r2SCAN predicts that TlV3O8 (#11) has a distance between the nearest vanadium and oxygen atoms of 1.59 Å and a distance between the nearest thallium and oxygen atoms of 2.79 Å. r2SCAN gives Cd2ZrSnO6 (#146) a distance between the nearest tin and oxygen atoms of 2.05 Å, a distance between the nearest zirconium and oxygen atoms of 2.07 Å and a distance between the nearest cadmium and oxygen atoms of 2.22 Å.